First-principles data

crystal & symmetry & system & method & result \\
\hline
ZrVTa$_{2}$Ti$_{2}$C$_{6}$ & P3m1 & -3% biaxial strain parallel to (0001) & GGA-PBEsol & V/N 10.1 Å3/atom \\
BST50 & P4/mmm & +1.2% biaxial strain parallel to (110) & DFT-LDA & electron effective mass 0.55 m0 \\